According to PBE0-D3(BJ)//ωB97X-D3(BJ), the gas-phase protolysis Ni(CH2CHCH2)Cp + CH3OH → Ni(CH2CHCH2)(CH3O) + CpH (remark: the same calculation in ωB97M-V missed its lab check on transition metals' reaction enthalpies) has a reaction enthalpy at 298 K of 133.1 kJ/mol.

At the ωB97M-V//PBE0-D3(BJ) level, the gas-phase reaction AsMe3 + HF → AsMe2F + CH4 shows a reaction enthalpy at 298 K of -58.6 kJ/mol, a Gibbs energy of reaction at 298 K and 1 bar of -61 kJ/mol, a Gibbs energy of reaction at 500 K and 1 bar of -63 kJ/mol and a Gibbs energy of reaction at 700 K and 1 bar of -63 kJ/mol.